DFT results

SrZrSe3 (Pnma)
functional: DFT (r2SCAN)
lattice thermal conductivity κ_a at room temperature from r2SCAN BTE calculations: 0.98 W/(m K)
lattice thermal conductivity along the b axis at room temperature (BTE, r2SCAN): 2.48 W/(m K)
c-axis κ_lat at room temperature from first-principles Boltzmann transport (r²SCAN): 0.84 W/(m K)
phonon mean-free-path at a normalised accumulated thermal conductivity of 0.5 at room temperature (Peierls–Boltzmann equation, r²SCAN): 8.0 nm
isotopically pure average lattice thermal conductivity at room temperature (r2SCAN, BTE): 1.45 W/(m K)
Γ_4ph/Γ_total of heat-carrying phonons at room temperature (r2SCAN, BTE): 10.2 %

scheelite-type BaMoO4
functional: DFT (r2SCAN)
lattice thermal conductivity κ_a at room temperature from r2SCAN BTE calculations: 2.75 W/(m K)
lattice thermal conductivity along the b axis at room temperature (BTE, r2SCAN): 2.75 W/(m K)
c-axis κ_lat at room temperature from first-principles Boltzmann transport (r²SCAN): 2.22 W/(m K)
phonon mean-free-path at a normalised accumulated thermal conductivity of 0.5 at room temperature (Peierls–Boltzmann equation, r²SCAN): 15.5 nm
isotopically pure average lattice thermal conductivity at room temperature (r2SCAN, BTE): 2.59 W/(m K)
Γ_4ph/Γ_total of heat-carrying phonons at room temperature (r2SCAN, BTE): 12.7 %

Cd1 Ga1 N1 O1 (Pca21)
functional: DFT (r2SCAN)
lattice thermal conductivity κ_a at room temperature from r2SCAN BTE calculations: 13.14 W/(m K)
lattice thermal conductivity along the b axis at room temperature (BTE, r2SCAN): 12.23 W/(m K)
c-axis κ_lat at room temperature from first-principles Boltzmann transport (r²SCAN): 16.88 W/(m K)
phonon mean-free-path at a normalised accumulated thermal conductivity of 0.5 at room temperature (Peierls–Boltzmann equation, r²SCAN): 124.5 nm
isotopically pure average lattice thermal conductivity at room temperature (r2SCAN, BTE): 14.68 W/(m K)
Γ_4ph/Γ_total of heat-carrying phonons at room temperature (r2SCAN, BTE): 6.9 %

Li2 Sn1 Te4 Zn1 (I-42m)
functional: DFT (r2SCAN)
lattice thermal conductivity κ_a at room temperature from r2SCAN BTE calculations: 8.01 W/(m K)
lattice thermal conductivity along the b axis at room temperature (BTE, r2SCAN): 8.01 W/(m K)
c-axis κ_lat at room temperature from first-principles Boltzmann transport (r²SCAN): 3.75 W/(m K)
phonon mean-free-path at a normalised accumulated thermal conductivity of 0.5 at room temperature (Peierls–Boltzmann equation, r²SCAN): 75.3 nm
isotopically pure average lattice thermal conductivity at room temperature (r2SCAN, BTE): 6.81 W/(m K)
Γ_4ph/Γ_total of heat-carrying phonons at room temperature (r2SCAN, BTE): 21.0 %

perovskite CsCaF3
functional: DFT (r2SCAN)
lattice thermal conductivity κ_a at room temperature from r2SCAN BTE calculations: 2.90 W/(m K)
lattice thermal conductivity along the b axis at room temperature (BTE, r2SCAN): 2.90 W/(m K)
c-axis κ_lat at room temperature from first-principles Boltzmann transport (r²SCAN): 2.90 W/(m K)
phonon mean-free-path at a normalised accumulated thermal conductivity of 0.5 at room temperature (Peierls–Boltzmann equation, r²SCAN): 4.5 nm
isotopically pure average lattice thermal conductivity at room temperature (r2SCAN, BTE): 2.91 W/(m K)
Γ_4ph/Γ_total of heat-carrying phonons at room temperature (r2SCAN, BTE): 17.0 %

Bi2 Ca1 Se4 (R-3m)
functional: r²SCAN+rVV10
lattice thermal conductivity κ_a at room temperature from r2SCAN BTE calculations: 3.16 W/(m K)
lattice thermal conductivity along the b axis at room temperature (BTE, r2SCAN): 3.16 W/(m K)
c-axis κ_lat at room temperature from first-principles Boltzmann transport (r²SCAN): 0.92 W/(m K)
phonon mean-free-path at a normalised accumulated thermal conductivity of 0.5 at room temperature (Peierls–Boltzmann equation, r²SCAN): 24.3 nm
isotopically pure average lattice thermal conductivity at room temperature (r2SCAN, BTE): 2.43 W/(m K)
Γ_4ph/Γ_total of heat-carrying phonons at room temperature (r2SCAN, BTE): 7.4 %

Mn1 O4 Pd1 (P21/c)
functional: DFT (r2SCAN)
remark: without scattering by spins
lattice thermal conductivity κ_a at room temperature from r2SCAN BTE calculations: 33.67 W/(m K)
lattice thermal conductivity along the b axis at room temperature (BTE, r2SCAN): 25.32 W/(m K)
c-axis κ_lat at room temperature from first-principles Boltzmann transport (r²SCAN): 33.77 W/(m K)
isotopically pure average lattice thermal conductivity at room temperature (r2SCAN, BTE): 33.06 W/(m K)
lattice thermal conductivity along the most conductive direction at room temperature (BTE, r2SCAN): 40.53 W/(m K)

Cd1 Cl1 O3 V1 (Pnma)
functional: DFT (r2SCAN)
lattice thermal conductivity κ_a at room temperature from r2SCAN BTE calculations: 0.81 W/(m K)
lattice thermal conductivity along the b axis at room temperature (BTE, r2SCAN): 3.49 W/(m K)
c-axis κ_lat at room temperature from first-principles Boltzmann transport (r²SCAN): 1.37 W/(m K)
phonon mean-free-path at a normalised accumulated thermal conductivity of 0.5 at room temperature (Peierls–Boltzmann equation, r²SCAN): 3.6 nm
isotopically pure average lattice thermal conductivity at room temperature (r2SCAN, BTE): 1.90 W/(m K)
Γ_4ph/Γ_total of heat-carrying phonons at room temperature (r2SCAN, BTE): 18.0 %

Bi1 Cl4 Nd3 O4 (Pmm2)
functional: DFT (r2SCAN)
lattice thermal conductivity κ_a at room temperature from r2SCAN BTE calculations: 5.93 W/(m K)
lattice thermal conductivity along the b axis at room temperature (BTE, r2SCAN): 4.23 W/(m K)
c-axis κ_lat at room temperature from first-principles Boltzmann transport (r²SCAN): 1.22 W/(m K)
phonon mean-free-path at a normalised accumulated thermal conductivity of 0.5 at room temperature (Peierls–Boltzmann equation, r²SCAN): 15.2 nm
isotopically pure average lattice thermal conductivity at room temperature (r2SCAN, BTE): 3.84 W/(m K)
Γ_4ph/Γ_total of heat-carrying phonons (r2SCAN, 300 K): 6.56 %

Be1 O4 Zn3 (I-42m)
functional: DFT (r2SCAN)
lattice thermal conductivity κ_a at room temperature from r2SCAN BTE calculations: 23.79 W/(m K)
lattice thermal conductivity along the b axis at room temperature (BTE, r2SCAN): 23.79 W/(m K)
c-axis κ_lat at room temperature from first-principles Boltzmann transport (r²SCAN): 21.60 W/(m K)
phonon mean-free-path at a normalised accumulated thermal conductivity of 0.5 at room temperature (Peierls–Boltzmann equation, r²SCAN): 118.5 nm
isotopically pure average lattice thermal conductivity at room temperature (r2SCAN, BTE): 24.84 W/(m K)
Γ_4ph/Γ_total of heat-carrying phonons at room temperature (r2SCAN, BTE): 6.0 %

Al2GeTe (I-42d)
functional: r²SCAN+rVV10
lattice thermal conductivity κ_a at room temperature from r2SCAN BTE calculations: 24.13 W/(m K)
lattice thermal conductivity along the b axis at room temperature (BTE, r2SCAN): 24.13 W/(m K)
c-axis κ_lat at room temperature from first-principles Boltzmann transport (r²SCAN): 21.68 W/(m K)
phonon mean-free-path at a normalised accumulated thermal conductivity of 0.5 at room temperature (Peierls–Boltzmann equation, r²SCAN): 375.8 nm
isotopically pure average lattice thermal conductivity at room temperature (r2SCAN, BTE): 24.57 W/(m K)
Γ_4ph/Γ_total of heat-carrying phonons at room temperature (r2SCAN, BTE): 10.0 %

Cu1 Hf1 Se3 Tl1 (Cmcm)
functional: DFT (r2SCAN)
lattice thermal conductivity κ_a at room temperature from r2SCAN BTE calculations: 1.41 W/(m K)
lattice thermal conductivity along the b axis at room temperature (BTE, r2SCAN): 0.33 W/(m K)
c-axis κ_lat at room temperature from first-principles Boltzmann transport (r²SCAN): 1.03 W/(m K)
phonon mean-free-path at a normalised accumulated thermal conductivity of 0.5 at room temperature (Peierls–Boltzmann equation, r²SCAN): 3.6 nm
isotopically pure average lattice thermal conductivity at room temperature (r2SCAN, BTE): 0.93 W/(m K)
Γ_4ph/Γ_total of heat-carrying phonons at room temperature (r2SCAN, BTE): 20.3 %

Mg1 O4 Sn1 Zn1 (Imma)
functional: DFT (r2SCAN)
lattice thermal conductivity κ_a at room temperature from r2SCAN BTE calculations: 18.70 W/(m K)
lattice thermal conductivity along the b axis at room temperature (BTE, r2SCAN): 24.04 W/(m K)
c-axis κ_lat at room temperature from first-principles Boltzmann transport (r²SCAN): 17.37 W/(m K)
phonon mean-free-path at a normalised accumulated thermal conductivity of 0.5 at room temperature (Peierls–Boltzmann equation, r²SCAN): 137.1 nm
isotopically pure average lattice thermal conductivity at room temperature (r2SCAN, BTE): 20.68 W/(m K)
Γ_4ph/Γ_total of heat-carrying phonons at room temperature (r2SCAN, BTE): 3.8 %

LiCuGa2Te4 (I-4)
functional: r²SCAN+rVV10
lattice thermal conductivity κ_a at room temperature from r2SCAN BTE calculations: 7.69 W/(m K)
lattice thermal conductivity along the b axis at room temperature (BTE, r2SCAN): 7.69 W/(m K)
c-axis κ_lat at room temperature from first-principles Boltzmann transport (r²SCAN): 7.90 W/(m K)
phonon mean-free-path at a normalised accumulated thermal conductivity of 0.5 at room temperature (Peierls–Boltzmann equation, r²SCAN): 177.7 nm
isotopically pure average lattice thermal conductivity at room temperature (r2SCAN, BTE): 7.92 W/(m K)
Γ_4ph/Γ_total of heat-carrying phonons at room temperature (r2SCAN, BTE): 17.0 %

B2 O6 Sc1 Y1 (R-3)
functional: DFT (r2SCAN)
lattice thermal conductivity κ_a at room temperature from r2SCAN BTE calculations: 9.33 W/(m K)
lattice thermal conductivity along the b axis at room temperature (BTE, r2SCAN): 9.33 W/(m K)
c-axis κ_lat at room temperature from first-principles Boltzmann transport (r²SCAN): 7.65 W/(m K)
phonon mean-free-path at a normalised accumulated thermal conductivity of 0.5 at room temperature (Peierls–Boltzmann equation, r²SCAN): 35.2 nm
isotopically pure average lattice thermal conductivity at room temperature (r2SCAN, BTE): 8.87 W/(m K)
Γ_4ph/Γ_total of heat-carrying phonons at room temperature (r2SCAN, BTE): 4.3 %

Cu2 O2 Pb1 (C2/c)
functional: DFT (r2SCAN)
lattice thermal conductivity κ_a at room temperature from r2SCAN BTE calculations: 3.41 W/(m K)
lattice thermal conductivity along the b axis at room temperature (BTE, r2SCAN): 2.58 W/(m K)
c-axis κ_lat at room temperature from first-principles Boltzmann transport (r²SCAN): 3.33 W/(m K)
phonon mean-free-path at a normalised accumulated thermal conductivity of 0.5 at room temperature (Peierls–Boltzmann equation, r²SCAN): 19.1 nm
isotopically pure average lattice thermal conductivity at room temperature (r2SCAN, BTE): 2.95 W/(m K)
Γ_4ph/Γ_total of heat-carrying phonons at room temperature (r2SCAN, BTE): 19.7 %

S3 Y2 (C2/m)
functional: DFT (r2SCAN)
lattice thermal conductivity κ_a at room temperature from r2SCAN BTE calculations: 2.73 W/(m K)
lattice thermal conductivity along the b axis at room temperature (BTE, r2SCAN): 5.33 W/(m K)
c-axis κ_lat at room temperature from first-principles Boltzmann transport (r²SCAN): 1.68 W/(m K)
phonon mean-free-path at a normalised accumulated thermal conductivity of 0.5 at room temperature (Peierls–Boltzmann equation, r²SCAN): 20.9 nm
isotopically pure average lattice thermal conductivity at room temperature (r2SCAN, BTE): 3.14 W/(m K)
Γ_4ph/Γ_total of heat-carrying phonons at room temperature (r2SCAN, BTE): 6.1 %

ilmenite CdSnO3 (R-3)
functional: DFT (r2SCAN)
lattice thermal conductivity κ_a at room temperature from r2SCAN BTE calculations: 9.29 W/(m K)
lattice thermal conductivity along the b axis at room temperature (BTE, r2SCAN): 9.29 W/(m K)
c-axis κ_lat at room temperature from first-principles Boltzmann transport (r²SCAN): 6.38 W/(m K)
phonon mean-free-path at a normalised accumulated thermal conductivity of 0.5 at room temperature (Peierls–Boltzmann equation, r²SCAN): 76.5 nm
isotopically pure average lattice thermal conductivity at room temperature (r2SCAN, BTE): 8.45 W/(m K)
Γ_4ph/Γ_total of heat-carrying phonons at room temperature (r2SCAN, BTE): 8.7 %

calcite-type InBO3 (R-3c)
functional: DFT (r2SCAN)
lattice thermal conductivity κ_a at room temperature from r2SCAN BTE calculations: 16.68 W/(m K)
lattice thermal conductivity along the b axis at room temperature (BTE, r2SCAN): 16.68 W/(m K)
c-axis κ_lat at room temperature from first-principles Boltzmann transport (r²SCAN): 16.56 W/(m K)
phonon mean-free-path at a normalised accumulated thermal conductivity of 0.5 at room temperature (Peierls–Boltzmann equation, r²SCAN): 53.5 nm
isotopically pure average lattice thermal conductivity at room temperature (r2SCAN, BTE): 16.82 W/(m K)
Γ_4ph/Γ_total of heat-carrying phonons at room temperature (r2SCAN, BTE): 4.7 %

B2 O5 Sr1 Zn1 (C2)
functional: DFT (r2SCAN)
lattice thermal conductivity κ_a at room temperature from r2SCAN BTE calculations: 4.16 W/(m K)
lattice thermal conductivity along the b axis at room temperature (BTE, r2SCAN): 2.64 W/(m K)
c-axis κ_lat at room temperature from first-principles Boltzmann transport (r²SCAN): 2.20 W/(m K)
phonon mean-free-path at a normalised accumulated thermal conductivity of 0.5 at room temperature (Peierls–Boltzmann equation, r²SCAN): 22.5 nm
isotopically pure average lattice thermal conductivity at room temperature (r2SCAN, BTE): 3.01 W/(m K)
Γ_4ph/Γ_total of heat-carrying phonons at room temperature (r2SCAN, BTE): 17.7 %

B2 O4 Sr1 (Pbcn)
functional: DFT (r2SCAN)
lattice thermal conductivity κ_a at room temperature from r2SCAN BTE calculations: 2.23 W/(m K)
lattice thermal conductivity along the b axis at room temperature (BTE, r2SCAN): 9.22 W/(m K)
c-axis κ_lat at room temperature from first-principles Boltzmann transport (r²SCAN): 2.19 W/(m K)
phonon mean-free-path at a normalised accumulated thermal conductivity of 0.5 at room temperature (Peierls–Boltzmann equation, r²SCAN): 6.6 nm
isotopically pure average lattice thermal conductivity at room temperature (r2SCAN, BTE): 4.82 W/(m K)
Γ_4ph/Γ_total of heat-carrying phonons at room temperature (r2SCAN, BTE): 23.5 %

CuHg2AlTe4 (Pmn21)
functional: DFT (r2SCAN)
lattice thermal conductivity κ_a at room temperature from r2SCAN BTE calculations: 1.40 W/(m K)
lattice thermal conductivity along the b axis at room temperature (BTE, r2SCAN): 0.90 W/(m K)
c-axis κ_lat at room temperature from first-principles Boltzmann transport (r²SCAN): 1.07 W/(m K)
phonon mean-free-path at a normalised accumulated thermal conductivity of 0.5 at room temperature (Peierls–Boltzmann equation, r²SCAN): 64.8 nm
isotopically pure average lattice thermal conductivity at room temperature (r2SCAN, BTE): 1.13 W/(m K)
Γ_4ph/Γ_total of heat-carrying phonons at room temperature (r2SCAN, BTE): 27.0 %

Cl2 O3 Si1 Sr2 (I4/m)
functional: DFT (r2SCAN)
lattice thermal conductivity κ_a at room temperature from r2SCAN BTE calculations: 0.95 W/(m K)
lattice thermal conductivity along the b axis at room temperature (BTE, r2SCAN): 0.95 W/(m K)
c-axis κ_lat at room temperature from first-principles Boltzmann transport (r²SCAN): 1.08 W/(m K)
phonon mean-free-path at a normalised accumulated thermal conductivity of 0.5 at room temperature (Peierls–Boltzmann equation, r²SCAN): 10.5 nm
isotopically pure average lattice thermal conductivity at room temperature (r2SCAN, BTE): 1.00 W/(m K)
Γ_4ph/Γ_total of heat-carrying phonons at room temperature (r2SCAN, BTE): 16.1 %

K1 O2 Tl1 (P63/mmc)
functional: DFT (r2SCAN)
lattice thermal conductivity κ_a at room temperature from r2SCAN BTE calculations: 5.09 W/(m K)
lattice thermal conductivity along the b axis at room temperature (BTE, r2SCAN): 5.09 W/(m K)
c-axis κ_lat at room temperature from first-principles Boltzmann transport (r²SCAN): 3.00 W/(m K)
phonon mean-free-path at a normalised accumulated thermal conductivity of 0.5 at room temperature (Peierls–Boltzmann equation, r²SCAN): 12.5 nm
isotopically pure average lattice thermal conductivity at room temperature (r2SCAN, BTE): 4.41 W/(m K)
Γ_4ph/Γ_total of heat-carrying phonons at room temperature (r2SCAN, BTE): 6.0 %